Calculated properties

r2SCAN+rVV10 gives Hf(NMe2)4 adsorbed on GaN(0001), with three Cl for every four top Ga atoms (coverage 0.95 per nm², intact) (remark: the gap nearly closes, so it's sensitive to the cell and method; the slab has an unscreened polarization field) a surface deformation energy of 0.06 eV, a molecular deformation energy on adsorption of 0.06 eV, an interaction energy of adsorbate and substrate frozen in their adsorbed geometries of -0.81 eV and an E_ads,nl (nonlocal dispersion part of the adsorption energy) of -0.60 eV.
DD-PBE0 on HSE06 geometries gives Sr on La's site next to interstitial H in hexagonal La2O3 [P-3m1] (charge -1, spin 1/2, about Cs symmetry, nucleus: La with 7 O at 2.32 to 2.81 Å, 4.76 Å from the atom with the most spin) (remark: this charge is never the stable one) a local spin population from Voronoi analysis of 0.004 electrons.
a mean-field microkinetic model on r2SCAN+rVV10//rev-vdW-DF2 (worse than guessing on published processes) gives thermal ALD of Pt on Pt(111) from Pt(CH3)3Cp, then O3 (doses: 10 Pa for 2 s then 100 Pa for 10 s, with 5 s purges) (remark: this model missed its lab check; the precursor already loosens a ligand as it lands; the model has no sink for the precursor's carbon, so any that stays limits growth; saturation is unsure, as dense layers rebuild the surface; self-limited growth) a net number of Pt atoms deposited per unit area per cycle at 100 °C of 1.4 atoms/nm², a net number of Pt atoms deposited per unit area per cycle at 200 °C of 2.0 atoms/nm², a net number of Pt atoms deposited per unit area per cycle at 300 °C of 2.6 atoms/nm² and a net number of Pt atoms deposited per unit area per cycle at 400 °C of 2.4 atoms/nm².
LDA on PBEsol geometries predicts that randomly distributed Rh_W substitutional defects in wolfram [Im-3m] (12.0 for every 100 atomic sites of the perfect crystal) has a DOS at EF of 0.70 states/(eV atom).
LAK on r2SCAN geometries gives an O atom (bonded to 2 In and 1 Zn at 2.04 to 2.15 Å) in amorphous mixed oxide of indium, gallium and zinc in the atomic proportions 1:2:1 (pristine structure from quench run 5) (remark: such values missed their lab check; a learned potential made the glass) a C_Q (e²qQ/h) of ¹⁷O of -2.54 MHz.
G0W0@ωB97X-D3(BJ)//ωB97X-D3(BJ) gives gaseous TaCl3(OtBu) (name: (tert-butoxo)trichlorotantalum) (remark: not checked against measurements) an electron binding energy of occupied level 7, numbered downward from the highest with degenerate levels taken together of 12.2 eV, an electron binding energy of occupied level 8, numbered downward from the highest with degenerate levels taken together of 12.4 eV, an electron binding energy of occupied level 9, numbered downward from the highest with degenerate levels taken together of 12.8 eV, an electron binding energy of occupied level 10, numbered downward from the highest with degenerate levels taken together of 13.0 eV, an electron binding energy of occupied level 11, numbered downward from the highest with degenerate levels taken together of 13.6 eV and an electron binding energy of occupied level 12, numbered downward from the highest with degenerate levels taken together of 13.7 eV.
DFT (PBEsol) predicts that Hf transport along the (10-12)/[1-210] symmetric tilt grain boundary in hexagonal close-packed Ru (remark: the same calculation in r2SCAN missed its lab check) has an energy of substitutional Hf relative to the lowest-energy Hf configuration there of 0.00 eV and a relative stability of the Hf_Ru–V_Ru pair (energy above the most stable Hf state there) of 1.38 eV.
r2SCAN+rVV10 predicts that Hf0.5Zr0.5O2 in the antipolar orthorhombic phase, space group Pbca (No. 61) (epitaxially strained to the (011) plane of the polar phase at -2% biaxial strain, in its own lowest-energy orientation, single Hf16Zr16O64 SQS) (remark: not checked against measurements) has a shortest lattice parameter of the pseudocubic cell of 5.018 Å, a bpc (apc ≤ bpc ≤ cpc) of 5.056 Å and a longest pseudocubic lattice constant of 5.145 Å.
DD-PBE0 on HSE06 geometries gives the Mg-Zn pair (Mg_Al–Zn_Al) in aluminium nitride (charge -1, spin 1/2, about Cs symmetry, nucleus: Al with 4 N at 1.85 to 1.91 Å, 2.97 Å from the atom with the most spin) a ²⁷Al nuclear quadrupole coupling constant (NQCC) of -4.23 MHz and a local spin population from Voronoi analysis of -0.003 electrons.
CCSD(T)//ωB97X-D3(BJ) gives the gas-phase dissociation Te(OH)(OtBu) → Te(OtBu) + OH (remark: not checked against measurements) a bond dissociation energy at 0 K of 2.91 eV.
PBEsol ΔSCF on r2SCAN+rVV10 geometries predicts that a C atom (in C7H18NSi, which has no bond to the surface; bonded to 3 H and Si; C-Si 1.85 Å; one of 2 alike) of reacted trimethyl(pyrrolidino)silane (turned into C7H18NSi (with H from the slab, with no bond to the surface)) on hydroxylated (001) face of anatase-phase TiO2 bearing 4.7 terminal OH groups per square nanometer (adsorbed at a surface density of 0.78 × 10¹⁴ per cm²) (remark: not checked against measurements; the real surface's full reconstruction is left out; other products may be lower) has a core-level C 1s binding-energy shift (relative to C bonded to 3 H and Si in gaseous SiMe3(NC4H8)) of 0.72 eV.
harmonic transition-state theory on optB88-vdW//rev-vdW-DF2 predicts that the cleavage of SiH3Cl* into SiH2Cl* and H* on the (111) face of Ni/Si-terminated NiSi predosed with 1.9 acac per square nanometre (1.54 nm² cell, acac: acetylacetonate) (remark: the same calculation in rev-vdW-DF2 missed its lab check on clean surfaces' barriers; getting through the layer probably has a higher barrier) has a decadic logarithm of the forward rate coefficient in s⁻¹ at 200 °C of 10.1, a decadic logarithm of the forward rate coefficient in s⁻¹ at 300 °C of 10.5, a decadic logarithm of the forward rate coefficient in s⁻¹ at 400 °C of 10.7, a log₁₀(k_−1/s⁻¹), reverse step, per site with θ = 1 for each reacting adsorbate, T = 300 °C of 4.3 and a log10(sr) at 300 °C, with sr the reactive sticking coefficient without blocking by the layer of -0.6.
rev-vdW-DF2 gives N2 adsorbed on Mo(110) already carrying 10.7 CO adsorbates per square nanometre (supercell area of 1.12 nm²) (remark: this method missed its lab check on clean surfaces; the layer rearranges into a higher form than its reference, and a lower one may exist) an adsorption energy, with more negative values meaning stronger binding of -0.18 eV and a change in adsorption energy relative to the clean surface (positive = weaker binding) of 1.43 eV.
HISS + one-dimensional multiphonon theory with HSE06 coupling gives Ni on Al's site in alpha-Al2O3 [R-3c] (net spin 1 μB at charge 0 and 2 μB at charge -1) (remark: from an extrapolated curve; other routes probably dominate; such values missed their lab check badly, and real capture can be far faster) a direct MPE hole capture cross section at room temperature (initial charge -1) of 4.6e-19 cm².
DFT (LDA) gives yttrium and hydrogen co-doped monoclinic HfO2 (P21/c) with cation-site and anion-site dopant fractions of 6.25% and 3.12% respectively (stress-free, Hf30Y2O62H2 SQS supercell, one configuration) a mean static relative permittivity at constant strain of 17.0, a minimum principal static dielectric constant (clamped, constant strain) of 14.1, an intermediate principal component of the static permittivity tensor (clamped) of 17.7 and a largest principal low-frequency dielectric constant, clamped (fixed strain) of 19.2.
r2SCAN with HSE06 band edges predicts that interstitial C in InAl3As4 [P-43m] (an ordered alloy) (remark: a charge may not be stable; a lower state may be missing) has a lowest thermodynamically stable charge state of -2 e.